Calculated properties

1. tetragonal SnP, relaxed using the r2SCAN functional: PBEsol + Boltzmann transport with a constant mean free path (remark: the same calculation in r2SCAN missed its lab check; so anisotropic that a polycrystal's value can lie far from the mean) apparent charge-carrier density from the modulus of the mean Hall constant at 295 K 2.09 ×10²² cm⁻³, ratio of Hall mobility to mean free path (in nm) at 295 K 2.39 cm²/(V s)
2. Ir₄Si₅ (P2₁/m, No. 11), r2SCAN-relaxed structure, b < a < c: PBEsol + Boltzmann transport with a constant mean free path (remark: the same calculation in r2SCAN missed its lab check; so anisotropic that a polycrystal's value can lie far from the mean) apparent charge-carrier density from the modulus of the mean Hall constant at 295 K 1.81 ×10²² cm⁻³, ratio of Hall mobility to mean free path (in nm) at 295 K 1.20 cm²/(V s)
3. Bi₃Ni (Pnma, No. 62), r2SCAN-relaxed structure, b < a < c: r²SCAN + Boltzmann transport with a constant mean free path (remark: this method missed its lab check; without dispersion, so weakly bound layers or chains may lie too far apart; so anisotropic that a polycrystal's value can lie far from the mean) apparent charge-carrier density from the modulus of the mean Hall constant at 295 K 1.51 ×10²² cm⁻³, ratio of Hall mobility to mean free path (in nm) at 295 K 1.78 cm²/(V s)
4. Ga₃Hf₂ (Fdd2, No. 43), r2SCAN-optimized geometry with lattice parameters c < a < b: PBEsol + Boltzmann transport with a constant mean free path (remark: the same calculation in r2SCAN missed its lab check) apparent charge-carrier density from the modulus of the mean Hall constant at 295 K 1.43 ×10²² cm⁻³, ratio of Hall mobility to mean free path (in nm) at 295 K 2.33 cm²/(V s)
5. RuLuB₄ (Pbam, No. 55), r2SCAN-optimized geometry with lattice parameters c < a < b: r²SCAN + Boltzmann transport with a constant mean free path (remark: this method missed its lab check) apparent charge-carrier density from the modulus of the mean Hall constant at 295 K 1.03 ×10²² cm⁻³, ratio of Hall mobility to mean free path (in nm) at 295 K 2.06 cm²/(V s)
6. IrMg₃ (P6₃/mmc, No. 194), relaxed using the r2SCAN functional: r²SCAN + Boltzmann transport with a constant mean free path (remark: this method missed its lab check) apparent charge-carrier density from the modulus of the mean Hall constant at 295 K 5.61 ×10²² cm⁻³, ratio of Hall mobility to mean free path (in nm) at 295 K 0.726 cm²/(V s)
7. SnAuMgLi (F4̄3m, No. 216), relaxed using the r2SCAN functional: PBEsol + Boltzmann transport with a constant mean free path (remark: the same calculation in r2SCAN missed its lab check; the lattice has imaginary phonons at 295 K in one or more functionals) apparent charge-carrier density from the modulus of the mean Hall constant at 295 K 3.80 ×10²² cm⁻³, ratio of Hall mobility to mean free path (in nm) at 295 K 0.647 cm²/(V s)
8. Sc3OsC4 (C2/m), r2SCAN structure, axes b < c < a: r²SCAN + Boltzmann transport with a constant mean free path (remark: this method missed its lab check; may not be converged; the bands' parts of the mean Hall coefficient nearly cancel, so unequal scattering could change even its sign; so anisotropic that a polycrystal's value can lie far from the mean) apparent charge-carrier density from the modulus of the mean Hall constant at 295 K 7.27 ×10²² cm⁻³, ratio of Hall mobility to mean free path (in nm) at 295 K 0.334 cm²/(V s)